Calculated properties

Co at the coincidence interface of Rh(111) with two sheets of graphene, one solute atom per 0.81 nm², matched at 13:16 surface cells, rotated by 13.9°, graphene strained by -1.6% and -1.6% by r2SCAN+rVV10 (remark: not checked against measurements; an idealized interface, with no sites tried inside the graphene; the host has moments that may be an artifact) → solute free-surface segregation energy, Rh fracture surface vs bulk Rh substitutional site (negative if favourable) -0.27 eV